Calculations on γ-InSe (gap: G0W0, wavelength: 589, thickness: 500) with r2SCAN+rVV10 with independent particles and G0W0's gap, at long wavelengths yield a static refractive index in the independent-particle approximation of 2.69 and a zero-frequency birefringence at the independent-particle level of 0.158.

With r2SCAN with independent particles and HSE06's gap, at long wavelengths, we obtain for Tl2Ge2S5 in C2/c, monoclinic (gap: HSE06, wavelength: 589, thickness: 500) a static refractive index in the independent-particle approximation of 2.40 and a zero-frequency birefringence at the independent-particle level of 0.003.

Calculations on CsScGeSe4 in I-4, tetragonal (gap: G0W0, wavelength: 589, thickness: 500) with r2SCAN with independent particles and G0W0's gap, at long wavelengths yield a static refractive index in the independent-particle approximation of 2.12 and a zero-frequency birefringence at the independent-particle level of 0.118.

Calculations on MgAl2Se4 in P-3m1, trigonal (gap: HSE06, wavelength: 589, thickness: 500) with r2SCAN+rVV10 with independent particles and HSE06's gap, at long wavelengths yield a static refractive index in the independent-particle approximation of 2.35 and a zero-frequency birefringence at the independent-particle level of 0.082.

With r2SCAN+rVV10 with independent particles and HSE06's gap, at long wavelengths, we obtain for MgV2Se3 in P63/mcm, hexagonal (gap: HSE06, wavelength: 589, thickness: 500) a static refractive index in the independent-particle approximation of 2.62 and a zero-frequency birefringence at the independent-particle level of 0.099.

Calculations on ferberite (FeWO4) (gap: HSE06, wavelength: 589, thickness: 500) with r2SCAN+U with independent particles and HSE06's gap, at long wavelengths yield a static refractive index in the independent-particle approximation of 2.31 and a zero-frequency birefringence at the independent-particle level of 0.162. As measured, it has a refractive index of 2.25 (ferberite, at 589 nm, single value listed).

Calculations on MnF3 in C2/c, monoclinic (gap: HSE06, wavelength: 589, thickness: 500) with r2SCAN+U with independent particles and HSE06's gap, at long wavelengths yield a static refractive index in the independent-particle approximation of 1.74 and a zero-frequency birefringence at the independent-particle level of 0.148.

With r2SCAN with independent particles and HSE06's gap, at long wavelengths, we obtain for Ba2Si(BF4)2F6 in P1 (gap: HSE06, wavelength: 258, thickness: 500) a static refractive index in the independent-particle approximation of 1.43 and a zero-frequency birefringence at the independent-particle level of 0.010.

With r2SCAN+rVV10 with independent particles and HSE06's gap, at long wavelengths, we obtain for Tl2TeO6 in P321 (gap: HSE06, wavelength: 589, thickness: 500) a static refractive index in the independent-particle approximation of 2.24 and a zero-frequency birefringence at the independent-particle level of 0.015.

Calculations on BaMoO3F2 in P-1 (gap: HSE06, wavelength: 204, thickness: 500) with r2SCAN with independent particles and HSE06's gap, at long wavelengths yield a static refractive index in the independent-particle approximation of 1.81 and a zero-frequency birefringence at the independent-particle level of 0.211.

Calculations on Rb5GeO3(NH)(NH2) in P-1 (gap: HSE06, wavelength: 589, thickness: 500) with r2SCAN with independent particles and HSE06's gap, at long wavelengths yield a static refractive index in the independent-particle approximation of 1.66 and a zero-frequency birefringence at the independent-particle level of 0.032.